Computed values

According to HSE06 on r²SCAN+rVV10 geometries, w-AlN with 6.25% Zr and 2.08% compensating vacancies on the cation sublattice ((0001) film, -2% biaxial strain, one Al$_{44}$Zr$_3$N$_{48}$ SQS) (remark: this method missed its lab check) has a calculated band gap (counting any defect levels) of 3.69 eV.

According to transition-state theory on optB88-vdW//r²SCAN+rVV10 (no better than guessing on published processes), the initial uptake of Mo(CO)6 with no inhibitor on bare Mo(110) against amorphous Si$_3$N$_4$ having 4.3 NH$_2$ and 4.3 NH sites per nm² (precursor pressure of 10 Pa) (remark: r2SCAN+rVV10 missed its lab check on sticking probabilities; first steps on ideal surfaces, not a film's selectivity; one patch of a glass that a learned potential made; the slab has a lower form; this approach missed its lab check on selectivity; uptake on Mo(110) may be too high) has a log10 of the uptake rate on Mo(110) over that on Si3N4 (150 °C) of 10.4, a log10 of the uptake rate on Mo(110) over that on Si3N4 (250 °C) of 9.2 and a log10 of the uptake rate on Mo(110) over that on Si3N4 (350 °C) of 8.4.